Calculations on Na6MnO4 in P63mc with r2SCAN+U yield a field gradient Vzz (Mn) of -1.04 ×10²¹ V/m², a field gradient's asymmetry (Mn) of 0.00, a quadrupole coupling size (Mn) of 8.27 MHz and a highest NQR line (Mn) of 2.48 MHz. With r2SCAN+rVV10, we obtain for C14H12CdN4O5S2 in C2/c, #15 a field gradient Vzz (Cd) of 6.76 ×10²¹ V/m², a field gradient's asymmetry (Cd) of 0.34, a field gradient Vzz (S) of 21.1 ×10²¹ V/m², a field gradient's asymmetry (S) of 0.25, a quadrupole coupling size (S) of 35.4 MHz and a highest NQR line (S) of 17.9 MHz. Calculations on Bi1 P2 Sr5 in I4/mcm, #140 with r2SCAN+rVV10 yield a field gradient Vzz (Bi) of -6.07 ×10²¹ V/m², a field gradient's asymmetry (Bi) of 0.00, a quadrupole coupling size (Bi) of 61.9 MHz, a highest NQR line (Bi) of 10.3 MHz, a field gradient Vzz (P) of -1.82 ×10²¹ V/m² and a field gradient's asymmetry (P) of 0.26. Calculations on ScMg5Pd2 in Immm with r2SCAN meta-GGA yield a field gradient Vzz (Sc) of 4.62 ×10²¹ V/m², a field gradient's asymmetry (Sc) of 0.04, a quadrupole coupling size (Sc) of 24.6 MHz, a highest NQR line (Sc) of 5.27 MHz, a field gradient Vzz (Pd) of 1.64 ×10²¹ V/m² and a field gradient's asymmetry (Pd) of 0.54. With r2SCAN meta-GGA, we obtain for CaLaIn2 in I4/mmm a field gradient Vzz (Ca) of -0.04 ×10²¹ V/m², a field gradient's asymmetry (Ca) of 0.00, a quadrupole coupling size (Ca) of 0.041 MHz, a highest NQR line (Ca) of 0.009 MHz, a field gradient Vzz (La) of -4.12 ×10²¹ V/m² and a field gradient's asymmetry (La) of 0.00. Calculations on Mn3 Si5 Y2 in P4/mnc, #128 with r2SCAN meta-GGA yield a field gradient Vzz (Y) of 5.87 ×10²¹ V/m² and a field gradient's asymmetry (Y) of 0.66. Calculations on Ca4 Co2 N4 Sr1 in P4/ncc, #130 with r2SCAN meta-GGA yield a field gradient Vzz (N) of 2.02 ×10²¹ V/m², a field gradient's asymmetry (N) of 0.52, a quadrupole coupling size (N) of 0.997 MHz and a highest NQR line (N) of 0.876 MHz. With r2SCAN meta-GGA, we obtain for Na3 O8 Tc1 Y3 in R-3m, #166 a field gradient Vzz (Na) of -0.63 ×10²¹ V/m², a field gradient's asymmetry (Na) of 0.32, a quadrupole coupling size (Na) of 1.58 MHz, a highest NQR line (Na) of 0.802 MHz, a field gradient Vzz (Y) of 11.4 ×10²¹ V/m² and a field gradient's asymmetry (Y) of 0.10. Calculations on Ba8 Fe1 Nb6 O24 in C2/m, #12 with r2SCAN+U yield a field gradient Vzz (Fe) of 18.6 ×10²¹ V/m² and a field gradient's asymmetry (Fe) of 0.21. Calculations on C20H24N2O6 in P-1 with r2SCAN+rVV10 yield a field gradient Vzz (N) of -9.87 ×10²¹ V/m², a field gradient's asymmetry (N) of 0.17, a quadrupole coupling size (N) of 4.88 MHz and a highest NQR line (N) of 3.87 MHz. With r2SCAN meta-GGA, we obtain for Mn1 N3 Sr2 in P-1, #2 a field gradient Vzz (Mn) of -4.08 ×10²¹ V/m², a field gradient's asymmetry (Mn) of 0.60, a quadrupole coupling size (Mn) of 32.5 MHz and a highest NQR line (Mn) of 9.21 MHz. Calculations on Mg3 Mn1 N4 in Pmn2_1, #31 with r2SCAN meta-GGA yield a field gradient Vzz (Mn) of -1.76 ×10²¹ V/m², a field gradient's asymmetry (Mn) of 0.39, a quadrupole coupling size (Mn) of 14.1 MHz and a highest NQR line (Mn) of 4.10 MHz. Calculations on Ac1 S4 Ta1 in I4_1/amd, #141 with r2SCAN+rVV10 yield a field gradient Vzz (S) of 1.24 ×10²¹ V/m², a field gradient's asymmetry (S) of 0.71, a quadrupole coupling size (S) of 2.08 MHz and a highest NQR line (S) of 1.12 MHz. Calculations on C15H16N2O4S in P-1, #2 with r2SCAN+rVV10 yield a field gradient Vzz (S) of 20.8 ×10²¹ V/m², a field gradient's asymmetry (S) of 0.68, a quadrupole coupling size (S) of 34.9 MHz and a highest NQR line (S) of 18.7 MHz. Calculations on YRuIrP2 in I-4m2 with r2SCAN meta-GGA yield a field gradient Vzz (P) of 3.75 ×10²¹ V/m² and a field gradient's asymmetry (P) of 0.58. With r2SCAN meta-GGA, we obtain for Co1 Rh5 Ta4 in P-1, #2 a field gradient Vzz (Co) of 1.46 ×10²¹ V/m², a field gradient's asymmetry (Co) of 0.35, a quadrupole coupling size (Co) of 14.8 MHz and a highest NQR line (Co) of 3.13 MHz.